- Zr2Ta2WC5 [C2/m], B substituting for C (next to 3 Ta and 3 Zr), 1 in 15: DFT (r2SCAN) lattice constant a 5.557 Å, lattice parameter b 3.209 Å, c 13.23 Å, mean dopant-site bond length (CN = 6) 2.309 Å, change in cell volume per atom 0.620 %
- rhombohedral palladium gallium germanide Pd₄Ga₃Ge [No. 146]: DFT (r2SCAN) lattice constant a 6.986 Å, c 8.467 Å
- ε-tetramanganese nitride: DFT (r2SCAN) lattice constant a 3.990 Å, D_calc 6.112 g/cm^3, mean distance to the closest neighbouring atom 2.160 Å, mean separation ⟨d⟩ between nitrogen and its 6 closest neighbors 1.995 Å [expt.: a = 3.86 Å (ε, face-centered cubic), density = 6.76 g/cm³ (X-ray)]
- monoclinic intermetallic CaNi₄Au₈ [No. 12], Pt-on-Au substitution (14-fold site), 1-in-16 replacement: DFT (r2SCAN) lattice constant a 10.37 Å, lattice parameter b 8.987 Å, c 5.209 Å, mean dopant-site bond length (CN = 14) 2.957 Å, change in cell volume per atom -0.607 %
- monoclinic LiInP₂O₇ (lithium indium pyrophosphate) [No. 4]: DFT (r2SCAN) lattice constant a 4.916 Å, lattice parameter b 8.461 Å, c 7.097 Å
- trigonal NbS (niobium(II) sulfide) [No. 164], B-on-S substitution, 1-in-18 replacement: DFT (r2SCAN) lattice constant a 3.289 Å, c 6.600 Å, mean dopant-site bond length (CN = 6) 2.392 Å, change in cell volume per atom -0.951 %
- tetragonal lanthanum rhodium cobalt arsenide La₂RhCo₃As₄ [No. 115]: DFT-PBEsol lattice constant a 4.171 Å, c 9.506 Å
- monoclinic scandium gallium aluminum nitride Sc₂GaAlN₄ [No. 10], Cd-on-Al substitution, 1-in-4 replacement: DFT (r2SCAN) lattice constant a 5.283 Å, lattice parameter b 3.112 Å, c 5.389 Å, mean dopant-site bond length (CN = 6) 2.277 Å, change in cell volume per atom 3.047 %
- monoclinic cadmium mercury telluride Cd₃Hg₅Te₈ [No. 8]: DFT (r2SCAN) lattice constant a 30.41 Å, lattice parameter b 4.654 Å, c 8.038 Å
- tetragonal intermetallic Ag₄Cu [No. 123]: DFT (r2SCAN) lattice constant a 2.890 Å, c 19.31 Å
- cubic intermetallic CaAuCu₄ [No. 216]: DFT (r2SCAN) lattice constant a 7.096 Å
- monoclinic SiSn [No. 8], Ga-on-Sn substitution (next to 4 Si), doped with 6.25% gallium: DFT (r2SCAN) lattice constant a 14.19 Å, lattice parameter b 4.163 Å, c 7.325 Å, mean dopant-site bond length (CN = 4) 2.486 Å, change in cell volume per atom -1.673 %
- tetragonal K₂Sc₂As₂O [No. 139], Sr-on-K substitution, 1-in-10 replacement: DFT (r2SCAN) lattice constant a 4.360 Å, c 16.79 Å, mean dopant-site bond length (CN = 14) 3.546 Å, change in cell volume per atom -0.854 %
- rhombohedral intermetallic Sc₂Hf₂Zr [No. 166]: DFT (r2SCAN) lattice constant a 3.200 Å, c 39.54 Å
- hexagonal intermetallic Co₃Cu [No. 187]: DFT (r2SCAN) lattice constant a 2.472 Å, c 8.258 Å, D_calc 9.135 g/cm^3, mean distance to the closest neighbouring atom 2.463 Å, mean separation ⟨d⟩ between copper and its 12 closest neighbors 2.515 Å
- monoclinic palladium nickel silicide Pd₃NiSi₄ [No. 6]: DFT (r2SCAN) lattice constant a 5.513 Å, lattice parameter b 3.389 Å, c 6.027 Å
- tetragonal BeZnGe₂As₄ [No. 121], Se-on-As substitution, 1-in-16 replacement: DFT (r2SCAN) lattice constant a 5.579 Å, c 10.93 Å, mean dopant-site bond length (CN = 4) 2.473 Å, change in cell volume per atom 0.992 %
- orthorhombic MgCu₂SiS₄ [No. 31], Pt-on-Cu substitution, doped with 6.25% platinum: DFT (r2SCAN) lattice constant a 7.520 Å, lattice parameter b 6.446 Å, c 6.177 Å, mean dopant-site bond length (CN = 4) 2.488 Å, change in cell volume per atom 0.425 %
- orthorhombic intermetallic YCu₄ [No. 69], Zr-on-Y substitution, 1-in-6 replacement: DFT (r2SCAN) lattice constant a 4.464 Å, lattice parameter b 8.193 Å, c 8.202 Å, mean dopant-site bond length (CN = 16) 2.925 Å, change in cell volume per atom -1.411 %
- monoclinic In₃Au₄Sb₃Bi₂ [No. 8]: DFT-PBEsol lattice constant a 8.014 Å, lattice parameter b 4.629 Å, c 16.73 Å
- MgGa2Te4 [I-4], Ca substituting for Mg, 1 in 5: DFT (r2SCAN) lattice constant a 6.311 Å, c 11.73 Å, mean dopant-site bond length (CN = 4) 3.034 Å, change in cell volume per atom 2.124 %
- Cu2CdGeSe2Te2 [Fmm2], Br substituting for Te, 1 in 8: DFT (r2SCAN) lattice constant a 8.308 Å, lattice parameter b 8.414 Å, c 11.82 Å, mean dopant-site bond length (CN = 4) 2.730 Å, change in cell volume per atom 0.004 %
- tetragonal intermetallic SrIrPdGa₂ [No. 129]: DFT (r2SCAN) lattice constant a 4.374 Å, c 10.16 Å, D_calc 8.983 g/cm^3, mean distance to the closest neighbouring atom 2.677 Å, smallest interatomic separation 2.486 Å
- UBiTe [P4/nmm]: DFT-PBEsol lattice constant a 4.348 Å, c 8.932 Å, D_calc 11.30 g/cm^3, mean distance to the closest neighbouring atom 3.116 Å, smallest interatomic separation 3.074 Å [expt.: a = 4.434, c = 9.157 Å (ZrSiS type)]